{"compound": "Pd4GeSi3", "space_group": "Pm", "system": "-1% uniaxial strain along [100]", "method": "PBE", "atomic volume [Å^3/atom]": 15}
{"compound": "YInSnMoS8", "space_group": "I-4m2", "system": "pressure: 3 GPa", "method": "PET-MAD-S 1.6 (machine-learned potential)", "atomic volume [Å^3/atom]": 24}